DFT results

Calculations on orthorhombic SnSi3 [Pmmn] with SCAN+rVV10 yield a volume of 23.1 A^3/atom.